Computed values

Al2Cu2S3Te (#5) | DSH | computed smallest valence-to-conduction band gap at the same k-point: 2.943 eV
LiAgSe (lithium silver selenide) (#216) | HSE06 | computed energy band gap: 0.53 eV
Ti3TeSe (#63) | HSE06+D3(BJ) | computed energy band gap: 0.00 eV
Sc3AuIn2Al3 intermetallic (#189) | PBEsol | single-crystal elastic constant C33: 151.8 GPa | single-crystal elastic constant C44: 75.27 GPa | Poisson's ratio from the Hill-averaged bulk and shear moduli: 0.246 | aggregate compressional wave velocity VP: 5.233 km s⁻¹ | polycrystalline shear wave velocity: 3.036 km s⁻¹ | Debye temperature ΘD from the average sound velocity: 373.0 K